DFT results

SevenNet-0 (machine-learned potential) gives a ZrNbN(100) slab (P4/nmm) (film 8.2 angstroms in thickness) a specific surface energy of 1.71 J/m^2.

MACE-MPA-0 (machine-learned potential) gives the (100) surface of InAl4P4As (Imm2) (7.9 Å film) a specific surface energy of 0.71 J/m^2.

optB88-vdW predicts that a Ba2Se3(010) slab (P-1) (film 9.8 angstroms in thickness) (remark: doubtful: it includes the strain energy of another functional's geometry) has a specific surface energy of 0.58 J/m^2.

r²SCAN+SOC predicts that a NaLi2LaP2(10-10) slab (P-3m1) (film 11.1 angstroms in thickness) has a specific surface energy of 1.24 J/m^2.

r²SCAN+SOC predicts that a Hf2IrSi2(100) slab (P4/mbm) (film 6.2 angstroms in thickness) (remark: doubtful: it includes the strain energy of another functional's geometry) has a specific surface energy of 2.21 J/m^2.

EAM (force field) predicts that a Ta2Ni3Al(10-10) slab (P6_3/mmc) (film 12.6 angstroms in thickness) has a specific surface energy of 2.12 J/m^2.

HSE06 predicts that an AuCu(110) slab (Pm-3m) (film 8.6 angstroms in thickness) (remark: doubtful: it includes the strain energy of another functional's geometry) has a specific surface energy of 1.05 J/m^2.

HSE06 gives the (110) surface of W5Mo3 (P4/mmm) (8.9 Å film) (remark: doubtful: it includes the strain energy of another functional's geometry) a specific surface energy of 3.62 J/m^2.

PBEsol predicts that a Ba2SrSn2Sb4(010) slab (C2/m) (film 5.3 angstroms in thickness) has a specific surface energy of 0.44 J/m^2.

r²SCAN gives the (001) surface of La2PtPd2 (Immm) (12.1 Å film) a specific surface energy of 1.40 J/m^2.

HSE06 predicts that the (001) surface of Hf2TiNi2 (Immm) (12.6 Å film) (remark: doubtful: it includes the strain energy of another functional's geometry) has a specific surface energy of 2.25 J/m^2.

HSE06 predicts that a CdSbO2Cl(010) slab (P2_1/m) (film 8.0 angstroms in thickness) has a specific surface energy of 0.38 J/m^2.

PBEsol predicts that a NaCl-type YSe(001) slab (film 5.7 angstroms in thickness) has a specific surface energy of 0.46 J/m^2.

PBEsol gives a ScMoB2(010) slab (Amm2) (film 6.5 angstroms in thickness) a specific surface energy of 3.35 J/m^2.

SCAN+rVV10 predicts that a Sr2SiO4(010) slab (P2_1/m) (film 14.2 angstroms in thickness) (remark: doubtful: it includes the strain energy of another functional's geometry) has a specific surface energy of 0.85 J/m^2.

PBEsol predicts that a Ge3Se4(010) slab (C2/m) (film 9.3 angstroms in thickness) has a specific surface energy of 0.41 J/m^2.

r²SCAN gives the (110) surface of ScTi4Ir5 (P4/mmm) (6.2 Å film) a specific surface energy of 2.23 J/m^2.

PBEsol predicts that a BaUTe4(100) slab (C2/m) (film 18.4 angstroms in thickness) has a specific surface energy of 0.42 J/m^2.

PET-MAD-S 1.6 (machine-learned potential) predicts that the (001) surface of CaTiF6 (Fm-3m) (12.3 Å film) has a specific surface energy of 0.36 J/m^2.

r²SCAN gives a CoPdNi2(11-20) slab (P-6m2) (film 7.7 angstroms in thickness) (remark: doubtful: it includes the strain energy of another functional's geometry) a specific surface energy of 1.95 J/m^2.

r²SCAN+D4 gives a Sr2CdTeO6(010) slab (C2/m) (film 5.7 angstroms in thickness) a specific surface energy of 1.26 J/m^2.

HSE06 gives a Pt2GeSi(100) slab (Pmc2_1) (film 9.1 angstroms in thickness) (remark: doubtful: it includes the strain energy of another functional's geometry) a specific surface energy of 1.44 J/m^2.

MACE-MPA-0 (machine-learned potential) predicts that a FePd2Ni6(010) slab (C2/m) (film 3.6 angstroms in thickness) has a specific surface energy of 1.90 J/m^2.

EAM (force field) predicts that an Ag2Al(010) slab (P2_1/m) (film 6.0 angstroms in thickness) has a specific surface energy of 1.11 J/m^2.